Simulation summary

When N interstitial near the SiO$_{2}$/Si$_{3}$N$_{4}$ interface (amorphous SiO$_{2}$ layer, 1.7 Å away from interface 1, bonded to 3 silicon atom(s) when the charge is +1 and 2 when it is -3) is calculated with HISS (remark: one site in one model; a metastable level in HSE06; includes a wider rearrangement of the stack; the defect moves or rebonds away from this site; not converged with the cell's size; its depth differs with its charge; the same calculation in HSE06 missed its lab check), the E(-1/-2) − E$_{V}$, with E$_{V}$ of amorphous Si$_{3}$N$_{4}$ is 2.21 eV and the E(-2/-3) − E$_{V}$, with E$_{V}$ of amorphous Si$_{3}$N$_{4}$ is 2.35 eV.